First-principles data

Q: What does r2SCAN meta-GGA give for YRhAu2 (space group I4/mmm)?
A: The reflectance (450 nm) is 44 %, the reflectance (550 nm) is 55 %, the reflectance (633 nm) is 53 % and the reflectance (650 nm) is 54 %.

Task: estimate the r2SCAN+rVV10 result for triclinic C14H6K2O18Tb2 (space group P-1).
Answer: electron mass (along a) 1.5 m_e